Calculated properties

- zinc-blende GaSb [F-43m, no. 216], P_{Ga}, neutral charge state: DFT (PBEsol) (remark: rough, as its electronic state depends on the k-points; the host's gap nearly or wholly closes in this functional; the force constants are rough) stretching force constant between P and Sb (the 4 nearest Sb) 3.4 eV/Å²
- bare TiN(100) surface, reaction Ru(dmbd)(CO)3 → Ru(CO)3* + dmbd* (Ru(dmbd)(CO)3 = tricarbonyl(2,3-dimethylbutadiene)ruthenium) at a full inhibitor layer of trimethoxy(propyl)silane (bound by Si(nPr)(OMe)3 → SiC5H13O2* + CH3O*; 1.7 per nm²), less one molecule per cell,, 1.78 nm² surface unit cell, gas-phase pressure of 10 Pa: transition-state theory on optB88-vdW//r2SCAN+rVV10 (remark: not checked against measurements; a by-product's leaving isn't counted; an unconfirmed saddle; its electronic state is in doubt; with estimated vibrations) log10 of the net rate per site in s⁻¹, ignoring competing reactions (150 °C) -0.1, log10 of the net rate per site in s⁻¹, ignoring competing reactions (250 °C) 1.4, log10 of the net rate per site in s⁻¹, ignoring competing reactions (350 °C) 0.6